Calculated properties

Rb3As7 (P21/m) by r2SCAN+rVV10 -> magnetization M 0.0 μB per atom
Ni$_2$YbH$_6$ (No. 191) by r2SCAN -> magnetization M 0.0 μB per atom
WMg$_2$Te$_2$Cl$_4$ (No. 160) by r2SCAN -> magnetization M 0.0 μB per atom
RuBr$_2$Cl$_6$ (No. 2) by r2SCAN (remark: the magnetic order is undecided) -> magnetization M 0.0 μB per atom
KZrAsS (R3m) by HSE06 -> magnetization M 0.0 μB per atom
cubic NH$_3$ by r2SCAN -> magnetization M 0.0 μB per atom
AcGeN (No. 12) by r2SCAN+rVV10 -> magnetization M 0.0 μB per atom
Zn$_2$SrP$_2$ (No. 62) by r2SCAN -> magnetization M 0.0 μB per atom